First-principles data

gas-phase reaction CH3C(O)OH + Si(OH)(OSiH3)3 → H2O + Si(OSiH3)3(OC(O)(CH3)), second reactant: a molecular model of a lone silanol; surface modeled: silica by transition-state theory with Eckart tunneling on ωB97M-V//ωB97X-D3(BJ) (remark: not checked against measurements) → log10 per-collision reaction probability (HPL, 100 °C) -12.4, log10 per-collision reaction probability (HPL, 200 °C) -11.5, log10 per-collision reaction probability (HPL, 300 °C) -10.9, log10 per-collision reaction probability (HPL, 400 °C) -10.4
amorphous InGaZnO4 quenched at 270 K/ps, O atom (neighbours Ga at 1.82 Å (which has 3 O), Ga at 1.84 Å (4 O), Zn at 1.99 Å (4 O); 3.02 Å from the defect) at an O vacancy (charge +1; the missing O was bonded to 1 In, 1 Ga and 1 Zn; nearest metals Zn at 1.7 Å, Ga at 2.1 Å, In at 2.5 Å, Ga at 3.2 Å and Ga at 3.5 Å) by HSE06 on r2SCAN geometries (remark: not checked against measurements; a learned potential made the glass; this form is never the stable one in HSE06) → isotropic component of the ¹⁷O hyperfine tensor -19.0 MHz, ¹⁷O hyperfine coupling Axx (smallest-magnitude principal value) -7.5 MHz, ¹⁷O hyperfine principal value (intermediate in magnitude) -8.0 MHz, ¹⁷O hyperfine coupling Azz (largest-magnitude principal value) -41.6 MHz